Simulation summary

Within r2SCANh, Sn5Ga20O39Te [Cm] is found to have a net magnetization of 0.00 μB per atom. Within r2SCAN+rVV10, Hg4GeTe5 [P21] is found to have a net magnetization of 0.00 μB per atom. Within DFT (r2SCAN), Pd2Se [I4/mmm] is found to have a net magnetization of 0.00 μB per atom. Within DFT (r2SCAN), Ba4Ca8H21F3 [P-62m] is found to have a net magnetization of 0.00 μB per atom. CuGeAsTe [C2/m] was studied in DFT (r2SCAN), where its net magnetization equals 0.00 μB per atom. Within DFT (r2SCAN), Ba2ZnGe2OS6 [P-421m] is found to have a net magnetization of 0.00 μB per atom. Experimentally, TiCo2Si (phase not stated) has a saturation moment per atom of 0.49 μB (low temperature compared to Tc, SQUID magnetometry). TiCo2Si [P4/mmm] was studied in DFT (r2SCAN), where its net magnetization equals 0.52 μB per atom. Cu4Se4O15 [Pm] was studied in r2SCAN+U+rVV10, where its net magnetization equals 0.00 μB per atom.